Relaxed structures from a DFT study of W substituting for Cu at the coincidence interface of Al-terminated θ-CuAl2(001) with N-terminated WC-type TaN(0001)

They can include metastable forms and reference structures, such as a clean host or a free molecule. Learned potentials proposed many of the starting structures, and made any amorphous part.

A periodic cell (Al70Cu34N60Ta45W), relaxed in r2SCAN with the first 48 atoms held:
210
Lattice="6.0007 6.0007 0 -12.0015 6.0007 0 1.5852 -1.3009 23.6396" pbc="T T T"
Al -7.888 7.92 0.048
Al -6.101 5.564 0.121
Cu -2.649 1.955 0.207
Cu -4.348 3.861 0.344
Cu -5.014 10.534 0.313
Cu 1.982 3.506 0.373
Ta 2.414 3.296 19.545
Ta -8.792 6.501 19.523
Ta 0.441 1.294 19.583
Ta -2.379 2.1 19.61
Ta -5.167 2.895 19.628
Ta -8.007 3.704 19.608
Ta -0.363 4.107 19.622
Ta 4.445 5.267 19.611
Ta -6.003 5.741 19.588
Ta 1.62 6.073 19.624
Ta -3.972 7.672 19.572
Ta -6.811 8.509 19.629
Ta -4.737 10.483 19.587
Ta -3.17 4.881 19.679
Ta -1.151 6.881 19.659
N 3.539 2.09 20.931
N -4.884 4.519 20.934
N -5.588 7.357 20.91
N 1.65 0.088 20.95
N -1.157 0.886 21.026
N -3.944 1.644 20.988
N 0.851 2.896 20.973
N -1.916 3.66 20.967
N 5.71 4.121 21.015
N 2.834 4.846 21.013
N -7.643 5.353 20.952
N 0.045 5.705 20.963
N -2.757 6.54 20.968
N -3.585 9.213 20.992
N -0.752 8.518 21.182
Al 0.135 -0.305 21.998
Al -0.708 2.571 22.012
Al -6.489 4.3 21.966
Al 3.184 6.413 22.008
Al -2.411 8.03 22.04
Al -5.239 8.851 21.987
Al 2.431 3.262 22.124
Cu -4.394 6.072 22.137
Al -8.789 6.513 22.086
Al 0.871 7.958 22.419
Cu -2.256 4.601 22.759
Al 0.235 5.35 22.809
Cu -0.271 2.611 0.221
Cu 0.592 7.702 0.599
Cu 4.352 4.393 0.689
Cu -1.94 4.686 0.667
Cu -8.515 5.202 0.703
Cu -5.353 7.996 0.707
Al -10.36 6.841 1.024
Al 2.307 5.924 1.381
Al -3.233 8.965 1.641
Al -3.882 6.031 1.695
Al -1.036 0.72 1.771
Al -1.254 6.961 2.054
Al -5.921 3.817 2.235
Al 0.198 4.241 2.156
Al -3.029 2.78 2.323
Al -7.142 6.774 2.299
Al -8.885 8.757 2.406
Al -5.925 9.918 2.411
Cu 0.864 1.911 3.091
Cu -8.069 4.656 3.115
Cu -2.049 4.871 3.132
Cu 0.898 7.626 3.135
Cu -5.025 7.718 3.128
Cu 3.946 4.885 3.162
Al -9.16 6.79 4.345
Al -1.092 2.765 4.4
Al -4.196 3.845 4.434
Al 5.975 5.821 4.417
Al -3.028 6.841 4.361
Al 2.952 6.827 4.36
Al -4.114 9.827 4.383
Al -6.04 5.701 4.472
Al -0.019 5.722 4.538
Al -7.186 8.699 4.475
Al -1.126 8.708 4.46
Al 1.858 3.854 4.591
Cu -8.15 4.833 5.515
Cu -2.098 4.802 5.526
Cu -5.076 7.795 5.499
Cu 3.931 4.853 5.605
Cu 0.92 1.78 5.686
Cu 0.894 7.76 5.655
Al -3.05 2.807 6.574
Al -1.184 0.87 6.738
Al -6.146 3.856 6.749
Al -4.123 5.733 6.652
Al -7.167 6.88 6.734
Al -3.039 8.744 6.677
Al -6.181 9.757 6.732
Al -10.244 5.729 6.766
Al 1.971 5.709 6.808
Al -1.154 6.764 6.812
Al 2.995 2.852 6.905
Al -0.037 3.732 6.858
Cu -8.224 4.755 7.912
Cu -4.955 7.796 7.915
Cu -2.041 4.708 7.997
Al 0.99 7.793 8.234
Cu -4.326 4.094 8.635
Al 4.127 5.101 8.823
Al 0.385 1.328 8.939
Al -2.299 2.264 9.013
W -7.155 8.528 8.967
Al -5.094 10.431 8.986
Al -6.124 5.835 9.065
Al -3.285 6.478 9.11
Al -8.995 6.708 9.071
Cu -6.697 3.285 9.184
Cu -3.156 8.947 9.248
Cu 2.252 3.235 9.279
Cu -0.206 3.863 9.348
Cu 1.753 5.807 9.308
Cu -0.85 6.594 9.325
Al -5.228 8.87 11.142
Al 4.028 3.644 11.237
Al -9.228 4.87 11.169
Al -1.527 5.195 11.249
Al 5.986 5.705 11.232
Al 3.159 6.544 11.247
Al -7.219 6.952 11.225
Al -2.263 7.981 11.223
Al 1.998 1.669 11.29
Al -0.851 2.549 11.319
Al -6.323 4.111 11.344
Al 1.211 4.466 11.289
Al 0.494 7.25 11.262
Al -4.394 6.02 11.37
N -1.195 0.887 12.31
N 2.843 4.855 12.331
N -7.612 5.288 12.283
N -10.41 6.075 12.347
N -5.576 7.301 12.311
N -0.756 8.463 12.34
N -3.586 9.274 12.32
N -6.385 10.097 12.326
N 0.827 2.859 12.367
N -1.928 3.709 12.414
N -4.833 4.53 12.418
N 0.035 5.666 12.39
N -2.754 6.465 12.355
N 2.004 7.62 12.387
N -8.405 8.071 12.368
Ta 0.407 1.279 13.812
Ta -2.404 2.101 13.776
Ta -5.162 2.883 13.78
Ta 2.424 3.275 13.816
Ta -0.373 4.082 13.838
Ta -3.179 4.867 13.789
Ta 4.415 5.287 13.799
Ta -5.995 5.696 13.81
Ta 1.626 6.072 13.823
Ta -8.792 6.474 13.797
Ta -1.172 6.877 13.826
Ta -3.976 7.691 13.795
Ta -6.78 8.488 13.795
Ta -1.989 9.681 13.788
Ta -4.787 10.48 13.79
N 1.611 0.081 15.232
N -1.192 0.89 15.24
N -3.984 1.689 15.242
N 3.621 2.084 15.232
N -1.987 3.69 15.249
N 5.618 4.088 15.233
N -4.784 4.49 15.238
N 2.826 4.886 15.246
N -7.59 5.281 15.233
N -2.781 6.483 15.249
N -5.58 7.295 15.236
N -0.777 8.49 15.243
N -3.58 9.286 15.23
N 0.818 2.88 15.25
N 0.017 5.693 15.269
Ta 0.416 1.284 16.692
Ta -2.38 2.089 16.704
Ta -5.178 2.889 16.71
Ta 2.423 3.288 16.689
Ta -7.972 3.68 16.696
Ta -0.381 4.089 16.717
Ta -3.178 4.886 16.719
Ta 4.425 5.289 16.699
Ta -5.976 5.687 16.696
Ta 1.624 6.091 16.714
Ta -8.779 6.482 16.675
Ta -1.175 6.888 16.723
Ta -3.973 7.68 16.694
Ta -6.776 8.489 16.694
Ta -4.777 10.482 16.689
N 1.612 0.09 18.103
N -1.18 0.889 18.125
N -3.981 1.698 18.146
N 3.621 2.098 18.099
N 0.817 2.888 18.114
N 5.625 4.091 18.129
N 2.832 4.897 18.126
N -7.582 5.29 18.111
N -5.592 7.305 18.113
N -0.775 8.497 18.148
N -3.573 9.287 18.116
N -1.986 3.695 18.153
N -4.781 4.495 18.151
N 0.022 5.699 18.15
N -2.768 6.475 18.152

A periodic cell (Al70Cu34N60Ta45W), relaxed in r2SCAN with the first 48 atoms held:
210
Lattice="6.0007 6.0007 0 -12.0015 6.0007 0 1.5852 -1.3009 23.6396" pbc="T T T"
Al -7.888 7.92 0.048
Al -6.101 5.564 0.121
Cu -2.649 1.955 0.207
Cu -4.348 3.861 0.344
Cu -5.014 10.534 0.313
Cu 1.982 3.506 0.373
Ta 2.414 3.296 19.545
Ta -8.792 6.501 19.523
Ta 0.441 1.294 19.583
Ta -2.379 2.1 19.61
Ta -5.167 2.895 19.628
Ta -8.007 3.704 19.608
Ta -0.363 4.107 19.622
Ta 4.445 5.267 19.611
Ta -6.003 5.741 19.588
Ta 1.62 6.073 19.624
Ta -3.972 7.672 19.572
Ta -6.811 8.509 19.629
Ta -4.737 10.483 19.587
Ta -3.17 4.881 19.679
Ta -1.151 6.881 19.659
N 3.539 2.09 20.931
N -4.884 4.519 20.934
N -5.588 7.357 20.91
N 1.65 0.088 20.95
N -1.157 0.886 21.026
N -3.944 1.644 20.988
N 0.851 2.896 20.973
N -1.916 3.66 20.967
N 5.71 4.121 21.015
N 2.834 4.846 21.013
N -7.643 5.353 20.952
N 0.045 5.705 20.963
N -2.757 6.54 20.968
N -3.585 9.213 20.992
N -0.752 8.518 21.182
Al 0.135 -0.305 21.998
Al -0.708 2.571 22.012
Al -6.489 4.3 21.966
Al 3.184 6.413 22.008
Al -2.411 8.03 22.04
Al -5.239 8.851 21.987
Al 2.431 3.262 22.124
Cu -4.394 6.072 22.137
Al -8.789 6.513 22.086
Al 0.871 7.958 22.419
Cu -2.256 4.601 22.759
Al 0.235 5.35 22.809
Cu -0.263 2.607 0.241
Cu 0.593 7.688 0.615
Cu 4.334 4.39 0.674
Cu -1.96 4.679 0.673
Cu -8.518 5.162 0.692
Cu -5.372 7.965 0.731
Al -10.35 6.827 0.989
Al 2.299 5.916 1.381
Al -3.254 8.925 1.638
Al -1.057 0.69 1.729
Al -3.911 5.993 1.732
Al 0.161 4.281 2.134
Al -1.291 6.935 2.061
Al -5.939 3.753 2.231
Al -3.102 2.729 2.325
Al -7.167 6.735 2.297
Al -8.89 8.739 2.389
Al -5.982 9.853 2.397
Cu 0.8 1.92 2.982
Cu -8.091 4.605 3.094
Cu -2.101 4.826 3.147
Cu 3.916 4.867 3.154
Cu 0.86 7.552 3.173
Cu -5.065 7.689 3.167
Al -9.234 6.714 4.229
Al 5.925 5.776 4.348
Al -1.152 2.73 4.369
Al -3.069 6.784 4.396
Al 2.909 6.753 4.436
Al -4.144 9.786 4.375
Al -4.23 3.769 4.461
Al 1.797 3.85 4.476
Al -6.058 5.633 4.454
Al -7.242 8.636 4.522
Al -1.167 8.637 4.463
Al -0.078 5.671 4.581
Cu 0.826 1.73 5.524
Cu -8.169 4.757 5.49
Cu -5.106 7.753 5.538
Cu -2.13 4.74 5.552
Cu 3.92 4.766 5.614
Cu 0.857 7.673 5.696
Al 2.882 2.631 6.634
Al -3.065 2.729 6.584
Al -10.226 5.753 6.619
Al -1.152 0.799 6.747
Al -6.21 3.813 6.75
Al -4.204 5.679 6.674
Al -7.141 6.777 6.712
Al -3.107 8.754 6.733
Al -1.244 6.722 6.83
Al -6.171 9.762 6.76
Al -0.026 3.61 6.906
Al 2.011 5.51 6.957
Cu -8.3 4.824 7.942
Cu -2.152 4.652 8.002
Cu -5.091 7.811 7.961
Al 0.903 7.773 8.197
Cu -4.425 4.063 8.669
Al -4.916 10.605 8.937
Al 0.416 1.445 8.974
Al -2.397 2.177 9.049
W 2.236 3.42 9.009
Al 4.263 5.21 8.953
Al -8.851 6.942 8.979
Al -6.19 5.802 9.078
Al -3.367 6.468 9.092
Cu -6.787 3.256 9.194
Cu -6.988 8.736 9.16
Cu -0.915 6.579 9.332
Cu -3.219 8.917 9.262
Cu -0.332 3.927 9.381
Cu 1.876 6.013 9.399
Al -9.173 4.905 11.149
Al 1.997 1.767 11.231
Al 3.952 3.707 11.2
Al 5.973 5.751 11.2
Al -7.196 6.928 11.245
Al -2.244 7.995 11.22
Al -5.168 8.918 11.163
Al -0.825 2.544 11.323
Al -6.305 4.105 11.338
Al 1.262 4.467 11.27
Al -1.539 5.213 11.283
Al 3.188 6.546 11.334
Al 0.524 7.252 11.259
Al -4.387 6.028 11.368
N -1.181 0.906 12.346
N -7.594 5.286 12.301
N -10.38 6.105 12.293
N -5.562 7.324 12.285
N -8.369 8.092 12.329
N -0.739 8.47 12.34
N -3.562 9.293 12.316
N -6.379 10.105 12.287
N 0.825 2.884 12.388
N -1.915 3.713 12.421
N -4.825 4.542 12.416
N 2.846 4.891 12.39
N 0.055 5.673 12.381
N -2.747 6.478 12.352
N 2.012 7.639 12.42
Ta 0.424 1.293 13.81
Ta -2.392 2.115 13.792
Ta -5.153 2.894 13.787
Ta 2.436 3.289 13.816
Ta -0.361 4.093 13.841
Ta -3.171 4.878 13.791
Ta 4.432 5.297 13.81
Ta -5.986 5.707 13.808
Ta 1.634 6.084 13.84
Ta -8.78 6.491 13.78
Ta -1.161 6.887 13.825
Ta -3.966 7.704 13.792
Ta -6.767 8.505 13.781
Ta -1.977 9.691 13.791
Ta -4.774 10.499 13.77
N 1.624 0.09 15.223
N -1.18 0.9 15.246
N 3.632 2.094 15.224
N 5.632 4.097 15.226
N -4.777 4.5 15.24
N -7.582 5.291 15.229
N -2.774 6.493 15.247
N -5.572 7.307 15.231
N -0.77 8.498 15.245
N -3.574 9.297 15.225
N -3.977 1.7 15.253
N 0.827 2.89 15.252
N -1.979 3.7 15.255
N 2.836 4.895 15.254
N 0.023 5.702 15.275
Ta 0.424 1.29 16.692
Ta -2.374 2.095 16.709
Ta -5.174 2.896 16.713
Ta 2.43 3.294 16.69
Ta -7.967 3.687 16.695
Ta -0.375 4.095 16.719
Ta -3.174 4.893 16.72
Ta 4.434 5.295 16.702
Ta -5.971 5.694 16.695
Ta 1.629 6.097 16.72
Ta -8.773 6.49 16.67
Ta -1.171 6.895 16.724
Ta -3.968 7.688 16.692
Ta -6.769 8.495 16.689
Ta -4.77 10.489 16.683
N 1.616 0.093 18.1
N -1.176 0.892 18.126
N -3.978 1.702 18.148
N 3.625 2.1 18.098
N 0.821 2.891 18.115
N 5.63 4.094 18.127
N 2.836 4.899 18.127
N -7.58 5.294 18.11
N -5.589 7.309 18.112
N -0.773 8.501 18.148
N -3.57 9.291 18.115
N -1.983 3.699 18.155
N -4.778 4.499 18.152
N 0.024 5.702 18.152
N -2.765 6.48 18.152

A periodic cell (Al70Cu34N60Ta45W), relaxed in r2SCAN with the first 48 atoms held:
210
Lattice="6.0007 6.0007 0 -12.0015 6.0007 0 1.5852 -1.3009 23.6396" pbc="T T T"
Al -7.888 7.92 0.048
Al -6.101 5.564 0.121
Cu -2.649 1.955 0.207
Cu -4.348 3.861 0.344
Cu -5.014 10.534 0.313
Cu 1.982 3.506 0.373
Ta 2.414 3.296 19.545
Ta -8.792 6.501 19.523
Ta 0.441 1.294 19.583
Ta -2.379 2.1 19.61
Ta -5.167 2.895 19.628
Ta -8.007 3.704 19.608
Ta -0.363 4.107 19.622
Ta 4.445 5.267 19.611
Ta -6.003 5.741 19.588
Ta 1.62 6.073 19.624
Ta -3.972 7.672 19.572
Ta -6.811 8.509 19.629
Ta -4.737 10.483 19.587
Ta -3.17 4.881 19.679
Ta -1.151 6.881 19.659
N 3.539 2.09 20.931
N -4.884 4.519 20.934
N -5.588 7.357 20.91
N 1.65 0.088 20.95
N -1.157 0.886 21.026
N -3.944 1.644 20.988
N 0.851 2.896 20.973
N -1.916 3.66 20.967
N 5.71 4.121 21.015
N 2.834 4.846 21.013
N -7.643 5.353 20.952
N 0.045 5.705 20.963
N -2.757 6.54 20.968
N -3.585 9.213 20.992
N -0.752 8.518 21.182
Al 0.135 -0.305 21.998
Al -0.708 2.571 22.012
Al -6.489 4.3 21.966
Al 3.184 6.413 22.008
Al -2.411 8.03 22.04
Al -5.239 8.851 21.987
Al 2.431 3.262 22.124
Cu -4.394 6.072 22.137
Al -8.789 6.513 22.086
Al 0.871 7.958 22.419
Cu -2.256 4.601 22.759
Al 0.235 5.35 22.809
Cu -0.265 2.597 0.231
Cu 0.577 7.704 0.607
Cu 4.343 4.386 0.698
Cu -1.978 4.705 0.661
Cu -8.515 5.157 0.721
Cu -5.392 7.995 0.746
Al -10.36 6.826 1.019
Al 2.295 5.924 1.375
Al -3.918 6.056 1.714
Al -3.278 8.948 1.703
Al -1.067 0.705 1.763
Al -1.299 6.971 2.048
Al 0.151 4.295 2.106
Al -5.973 3.821 2.237
Al -3.095 2.765 2.325
Al -7.165 6.737 2.315
Al -8.894 8.748 2.41
Al -5.96 9.917 2.434
Cu 0.797 1.949 3.013
Cu -2.121 4.882 3.114
Cu -8.113 4.637 3.164
Cu 3.906 4.881 3.191
Cu 0.839 7.639 3.151
Cu -5.089 7.721 3.2
Al -1.178 2.777 4.348
Al -9.245 6.737 4.264
Al -4.255 3.838 4.445
Al 5.902 5.809 4.428
Al -3.092 6.844 4.407
Al 2.878 6.807 4.403
Al -4.152 9.802 4.436
Al 1.792 3.899 4.532
Al -6.094 5.683 4.517
Al -0.1 5.751 4.519
Al -7.277 8.711 4.541
Al -1.176 8.702 4.502
Cu -2.162 4.806 5.507
Cu 0.806 1.808 5.559
Cu -8.197 4.799 5.582
Cu -5.146 7.798 5.589
Cu 3.862 4.851 5.677
Cu 0.837 7.761 5.678
Al -3.198 2.909 6.678
Al -0.109 3.765 6.747
Al -4.201 5.707 6.711
Al -10.255 5.868 6.693
Al -7.312 6.935 6.686
Al -6.191 9.847 6.748
Al -1.274 0.961 6.751
Al -6.163 3.865 6.826
Al -1.167 6.774 6.829
Al -3.088 8.738 6.816
Al 2.763 2.837 6.867
Al 1.897 5.725 6.863
Cu -2.04 4.708 7.971
Cu -8.356 4.811 8.006
Cu -5.103 7.896 7.992
Al 0.952 7.835 8.339
Al 4.18 5.187 8.832
Al 0.38 1.437 8.929
Al -5.018 10.646 8.942
W -4.484 4.348 9.049
Al -6.393 6.016 8.983
Al -3.116 6.675 8.959
Al -8.94 6.925 9.007
Al -2.476 2.322 9.109
Cu -7.067 8.716 9.127
Cu -0.951 9.099 9.161
Cu 2.359 3.305 9.293
Cu -0.123 3.859 9.262
Cu 1.828 5.847 9.347
Cu -0.735 6.368 9.382
Cu -3.362 9.012 9.411
Al -2.151 4.601 10.642
Al 3.989 3.714 11.229
Al -9.159 4.843 11.182
Al 5.992 5.732 11.209
Al -2.219 7.901 11.221
Al -5.148 8.898 11.196
Al 1.982 1.706 11.27
Al -0.779 2.493 11.316
Al -6.191 4.033 11.273
Al 1.158 4.522 11.303
Al -4.358 5.954 11.319
Al 3.169 6.541 11.302
Al -7.23 6.936 11.282
Al 0.511 7.189 11.317
N -7.566 5.256 12.239
N -5.562 7.291 12.228
N -1.177 0.877 12.324
N -10.376 6.076 12.304
N -8.382 8.092 12.327
N -0.733 8.459 12.305
N -6.37 10.091 12.283
N 0.839 2.875 12.355
N -1.918 3.689 12.371
N 2.849 4.868 12.354
N -2.818 6.511 12.369
N 2.022 7.627 12.419
N -3.578 9.299 12.367
N -4.832 4.536 12.49
N 0.11 5.681 12.459
Ta 0.422 1.286 13.81
Ta -2.389 2.107 13.777
Ta -5.151 2.885 13.794
Ta 2.434 3.283 13.81
Ta -0.371 4.102 13.802
Ta -3.164 4.878 13.767
Ta 4.434 5.288 13.805
Ta -5.986 5.694 13.808
Ta -8.778 6.48 13.782
Ta -1.166 6.862 13.788
Ta -3.974 7.696 13.789
Ta -6.771 8.494 13.782
Ta -1.971 9.678 13.781
Ta -4.773 10.49 13.784
Ta 1.649 6.078 13.851
N 1.625 0.086 15.225
N -1.177 0.893 15.24
N 3.631 2.086 15.222
N 0.825 2.888 15.244
N -1.977 3.696 15.239
N 5.63 4.089 15.229
N -4.775 4.496 15.245
N -7.582 5.283 15.228
N -2.775 6.487 15.236
N -5.577 7.297 15.234
N -0.771 8.486 15.24
N -3.571 9.293 15.227
N -3.974 1.699 15.258
N 2.842 4.883 15.255
N 0.024 5.696 15.265
Ta 0.424 1.288 16.689
Ta -2.373 2.093 16.704
Ta -5.174 2.892 16.711
Ta 2.429 3.289 16.686
Ta -7.966 3.681 16.692
Ta -0.376 4.092 16.708
Ta -3.172 4.889 16.712
Ta 4.434 5.29 16.701
Ta -5.971 5.689 16.694
Ta 1.63 6.094 16.719
Ta -8.772 6.484 16.67
Ta -1.171 6.89 16.713
Ta -3.968 7.683 16.689
Ta -6.769 8.49 16.689
Ta -4.77 10.484 16.686
N 1.616 0.091 18.101
N -1.176 0.89 18.125
N -3.977 1.7 18.148
N 3.625 2.098 18.097
N 0.82 2.89 18.112
N 5.63 4.092 18.128
N 2.837 4.896 18.127
N -7.58 5.291 18.11
N 0.023 5.699 18.149
N -5.589 7.306 18.112
N -0.773 8.497 18.147
N -3.57 9.289 18.115
N -1.981 3.697 18.152
N -4.777 4.497 18.151
N -2.765 6.477 18.15

A periodic cell (Al70Cu34N60Ta45W), relaxed in r2SCAN with the first 48 atoms held:
210
Lattice="6.0007 6.0007 0 -12.0015 6.0007 0 1.5852 -1.3009 23.6396" pbc="T T T"
Al -7.888 7.92 0.048
Al -6.101 5.564 0.121
Cu -2.649 1.955 0.207
Cu -4.348 3.861 0.344
Cu -5.014 10.534 0.313
Cu 1.982 3.506 0.373
Ta 2.414 3.296 19.545
Ta -8.792 6.501 19.523
Ta 0.441 1.294 19.583
Ta -2.379 2.1 19.61
Ta -5.167 2.895 19.628
Ta -8.007 3.704 19.608
Ta -0.363 4.107 19.622
Ta 4.445 5.267 19.611
Ta -6.003 5.741 19.588
Ta 1.62 6.073 19.624
Ta -3.972 7.672 19.572
Ta -6.811 8.509 19.629
Ta -4.737 10.483 19.587
Ta -3.17 4.881 19.679
Ta -1.151 6.881 19.659
N 3.539 2.09 20.931
N -4.884 4.519 20.934
N -5.588 7.357 20.91
N 1.65 0.088 20.95
N -1.157 0.886 21.026
N -3.944 1.644 20.988
N 0.851 2.896 20.973
N -1.916 3.66 20.967
N 5.71 4.121 21.015
N 2.834 4.846 21.013
N -7.643 5.353 20.952
N 0.045 5.705 20.963
N -2.757 6.54 20.968
N -3.585 9.213 20.992
N -0.752 8.518 21.182
Al 0.135 -0.305 21.998
Al -0.708 2.571 22.012
Al -6.489 4.3 21.966
Al 3.184 6.413 22.008
Al -2.411 8.03 22.04
Al -5.239 8.851 21.987
Al 2.431 3.262 22.124
Cu -4.394 6.072 22.137
Al -8.789 6.513 22.086
Al 0.871 7.958 22.419
Cu -2.256 4.601 22.759
Al 0.235 5.35 22.809
Cu -0.27 2.594 0.243
Cu 0.583 7.694 0.591
Cu 4.354 4.39 0.707
Cu -1.955 4.684 0.67
Cu -8.523 5.165 0.696
Cu -5.368 7.974 0.74
Al -10.362 6.826 1.014
Al 2.313 5.913 1.377
Al -3.243 8.919 1.644
Al -3.89 6.029 1.717
Al -1.067 0.715 1.795
Al -1.281 6.944 2.046
Al 0.175 4.272 2.132
Al -5.929 3.777 2.236
Al -3.071 2.765 2.322
Al -7.148 6.73 2.309
Al -8.868 8.738 2.407
Al -5.95 9.859 2.427
Cu 0.838 1.92 3.038
Cu -8.093 4.601 3.102
Cu -2.094 4.857 3.145
Cu 0.891 7.532 3.097
Cu 3.944 4.846 3.209
Cu -5.058 7.684 3.198
Al -9.207 6.693 4.23
Al -1.134 2.751 4.355
Al 5.955 5.76 4.404
Al -3.058 6.809 4.415
Al 2.952 6.76 4.388
Al -1.138 8.663 4.428
Al -4.113 9.755 4.413
Al -4.22 3.826 4.455
Al -6.079 5.646 4.508
Al -0.07 5.704 4.55
Al 1.826 3.842 4.556
Al -7.227 8.633 4.56
Cu -8.17 4.755 5.531
Cu 0.86 1.75 5.58
Cu -2.116 4.788 5.558
Cu 0.912 7.708 5.602
Cu -5.082 7.753 5.577
Cu 3.933 4.745 5.696
Al -3.042 2.737 6.545
Al -10.203 5.786 6.64
Al -1.145 0.815 6.715
Al -6.196 3.748 6.749
Al -4.183 5.629 6.736
Al -7.236 6.791 6.745
Al -0.127 3.681 6.82
Al 1.914 5.566 6.801
Al -1.19 6.828 6.835
Al -6.121 9.697 6.83
Al 2.827 2.731 6.869
Al -3.099 8.72 6.856
Cu -2.154 4.602 8.013
Cu -8.4 4.789 8.008
Cu -5.161 7.575 7.955
Al 1.087 7.659 8.168
Cu -4.404 3.938 8.712
Al 4.215 5.051 8.752
Al 0.53 1.542 8.856
Al -2.259 2.084 8.964
Al -8.813 6.936 9.015
Al -5.025 10.845 8.953
Al -6.254 5.55 9.05
Al -3.146 6.581 9.065
W -1.059 8.775 9.065
Cu -6.887 8.697 9.211
Cu 2.375 3.273 9.284
Cu -0.233 3.833 9.32
Cu 1.928 5.771 9.301
Cu -0.677 6.222 9.276
Cu -3.643 8.965 9.351
Al -9.134 4.875 11.129
Al 3.991 3.676 11.218
Al 5.989 5.758 11.229
Al -7.172 6.897 11.226
Al 0.502 7.34 11.192
Al -5.225 8.918 11.224
Al 2.008 1.712 11.275
Al -0.832 2.542 11.299
Al -6.309 4.023 11.276
Al 1.217 4.494 11.255
Al -1.57 5.185 11.282
Al -4.402 6.009 11.293
Al 3.145 6.549 11.277
Al -2.3 8.089 11.3
N -1.193 0.897 12.298
N 2.843 4.874 12.346
N -7.596 5.281 12.303
N 0.032 5.696 12.349
N -10.379 6.087 12.306
N -2.751 6.483 12.316
N -5.568 7.307 12.287
N -8.369 8.084 12.334
N -3.568 9.294 12.33
N -6.38 10.111 12.296
N 0.832 2.881 12.359
N -1.924 3.699 12.401
N -4.843 4.537 12.393
N 1.997 7.635 12.386
N -0.763 8.472 12.435
Ta 0.416 1.293 13.803
Ta -2.4 2.109 13.773
Ta -5.16 2.892 13.788
Ta 2.429 3.288 13.808
Ta -0.37 4.093 13.823
Ta -3.181 4.876 13.773
Ta 4.422 5.297 13.796
Ta -5.988 5.7 13.797
Ta 1.623 6.085 13.816
Ta -8.782 6.487 13.784
Ta -1.168 6.886 13.826
Ta -3.973 7.692 13.792
Ta -6.775 8.498 13.79
Ta -1.977 9.691 13.807
Ta -4.774 10.496 13.78
N 1.618 0.09 15.222
N -1.185 0.897 15.234
N -3.98 1.696 15.241
N 3.627 2.093 15.223
N 0.821 2.889 15.241
N -1.984 3.697 15.24
N 5.625 4.097 15.225
N -4.779 4.497 15.235
N 2.829 4.895 15.24
N -7.584 5.291 15.233
N -2.779 6.489 15.244
N -5.576 7.301 15.229
N -3.579 9.293 15.23
N 0.018 5.699 15.264
N -0.773 8.494 15.254
Ta 0.419 1.29 16.688
Ta -2.377 2.093 16.701
Ta -5.175 2.893 16.712
Ta 2.426 3.294 16.685
Ta -7.97 3.686 16.7
Ta -0.379 4.093 16.712
Ta -3.176 4.891 16.715
Ta 4.429 5.294 16.697
Ta -5.973 5.692 16.693
Ta 1.626 6.095 16.711
Ta -8.776 6.489 16.671
Ta -1.173 6.892 16.723
Ta -3.972 7.685 16.692
Ta -6.773 8.495 16.69
Ta -4.775 10.488 16.685
N 1.614 0.094 18.1
N -1.178 0.891 18.123
N -3.979 1.699 18.145
N 3.622 2.101 18.097
N 0.819 2.891 18.111
N 5.627 4.094 18.126
N 2.834 4.899 18.123
N -7.581 5.295 18.111
N 0.023 5.7 18.149
N -5.591 7.308 18.111
N -0.774 8.499 18.149
N -3.573 9.29 18.116
N -1.984 3.697 18.15
N -4.779 4.498 18.151
N -2.767 6.478 18.151
